Simulation summary

formula  symmetry  case  theory  result
W3Mo2N5  P-6m2  -0.8% uniaxial strain along [11-20]  PET-MAD-S 1.6 (machine-learned potential)  total energy per atom referenced to zero strain 0.785 meV atom⁻¹; σ (uniaxial, tension positive) -3.215 GPa
GeIn2Te4  -  sheet, -0.75% biaxial strain in its plane  PET-MAD-S 1.6 (machine-learned potential)  total energy per atom referenced to zero strain 0.971 meV atom⁻¹; avg. in-plane σ_2D (tension > 0) -0.950 N/m
CuInP2Se6  P-31c  +0.75% biaxial strain in the (0001) plane  SevenNet-0+D3(BJ) (machine-learned potential)  total energy per atom referenced to zero strain 0.564 meV atom⁻¹; mean in-plane stress (negative in compression) 0.532 GPa
GaBAs2  R3m  (0001) biaxial strain, ε_∥ = +3%, ε_⊥ = 0  PET-OMAD-S (machine-learned potential)  total energy per atom referenced to zero strain 18.86 meV atom⁻¹; mean in-plane stress (negative in compression) 5.319 GPa
Sn3GeSi2N8  Pm  -1.5% biaxial strain in the (001) plane  PBEsol  total energy per atom referenced to zero strain 4.307 meV atom⁻¹; mean in-plane stress (negative in compression) -3.325 GPa
w-BN  -  (10-10)-plane biaxial strain: +1.5%  PET-OMat-S (machine-learned potential)  total energy per atom referenced to zero strain 7.862 meV atom⁻¹; mean in-plane stress (negative in compression) 13.66 GPa
Pb3Mg2Se5  I4/mmm  ε_[100] = -1.6%, uniaxial  PET-OMat-S (machine-learned potential)  total energy per atom referenced to zero strain 1.160 meV atom⁻¹; σ (uniaxial, tension positive) -0.869 GPa
ZrCl4  P2/c  -4.5% uniaxial strain along [010]  MACE-MPA-0+D3(BJ) (machine-learned potential)  total energy per atom referenced to zero strain 3.744 meV atom⁻¹; σ (uniaxial, tension positive) -1.010 GPa